{"formula": "kurnakovite (MgB3O3(OH)5·5H2O)", "xc": "r2SCAN+rVV10", "stiffness coefficient c45 [GPa]": -4.4, "stiffness coefficient c46 [GPa]": -5.7, "stiffness coefficient c56 [GPa]": 2.9}
{"formula": "Ir1 Pt1", "sg": "R-3m", "xc": "DFT-r2SCAN", "stiffness coefficient c11 [GPa]": 517, "stiffness coefficient c12 [GPa]": 236, "stiffness coefficient c13 [GPa]": 210, "stiffness coefficient c33 [GPa]": 497, "stiffness coefficient c44 [GPa]": 98.0, "stiffness coefficient c14 [GPa]": 22.6}
{"formula": "C12H11ClN4O", "sg": "P-1", "xc": "r2SCAN+rVV10", "stiffness coefficient c11 [GPa]": 30.3, "stiffness coefficient c12 [GPa]": 13.8, "stiffness coefficient c13 [GPa]": 12.6, "stiffness coefficient c22 [GPa]": 17.1, "stiffness coefficient c23 [GPa]": 10.6, "stiffness coefficient c33 [GPa]": 22.9}
{"formula": "Ca2SnS4", "sg": "Pnma", "xc": "r2SCAN+rVV10", "stiffness coefficient c11 [GPa]": 56.4, "stiffness coefficient c12 [GPa]": 32.9, "stiffness coefficient c13 [GPa]": 31.7, "stiffness coefficient c22 [GPa]": 63.1, "stiffness coefficient c23 [GPa]": 32.9, "stiffness coefficient c33 [GPa]": 92.4}
{"formula": "Cd4 Mg1 Te5", "sg": "R3m", "xc": "r2SCAN+rVV10", "stiffness coefficient c11 [GPa]": 63.6, "stiffness coefficient c12 [GPa]": 32.6, "stiffness coefficient c13 [GPa]": 28.6, "stiffness coefficient c33 [GPa]": 66.8, "stiffness coefficient c44 [GPa]": 11.7, "stiffness coefficient c14 [GPa]": -5.3}
{"formula": "NaCaBr3", "sg": "R-3", "xc": "r2SCAN+rVV10", "stiffness coefficient c11 [GPa]": 35.4, "stiffness coefficient c12 [GPa]": 19.3, "stiffness coefficient c13 [GPa]": 17.8, "stiffness coefficient c33 [GPa]": 32.0, "stiffness coefficient c44 [GPa]": 10.4, "stiffness coefficient c14 [GPa]": -1.1}
{"formula": "Ag2 Cr1 F6", "sg": "P-1", "xc": "r2SCAN+U", "stiffness coefficient c24 [GPa]": 5.7, "stiffness coefficient c25 [GPa]": 0.0, "stiffness coefficient c26 [GPa]": -8.1, "stiffness coefficient c34 [GPa]": 8.6, "stiffness coefficient c35 [GPa]": 13.1, "stiffness coefficient c36 [GPa]": 6.4}
{"formula": "RuAs3O9", "sg": "P-1", "xc": "DFT-r2SCAN", "stiffness coefficient c45 [GPa]": 0.7, "stiffness coefficient c46 [GPa]": -2.0, "stiffness coefficient c56 [GPa]": 0.0}